First-principles data

| Formula | Space group | Case | Theory | Ballistic conductance projected onto layer 1 from the top (Al), normalised to the total [%] | Ballistic conductance projected onto layer 2 from the top (Al), normalised to the total [%] | Ballistic conductance projected onto layer 3 from the top (Ru), normalised to the total [%] | Ballistic conductance projected onto layer 4 from the top (Ru), normalised to the total [%] | Ballistic conductance projected onto layer 5 from the top (Al), normalised to the total [%] | Ballistic conductance projected onto layer 6 from the top (Al), normalised to the total [%] |
|---|---|---|---|---|---|---|---|---|---|
| Ru2Al3 | I4/mmm | free-standing 1.26 nm thick (101) film, 21 atomic layers, both faces Al-terminated and cut 0.58 Å above the next Al layer, 300 K, current along [010], by projection on atomic spheres | DFT (r2SCAN) | 1.1 | 2.2 | 16.6 | 8.2 | 1.0 | 0.6 |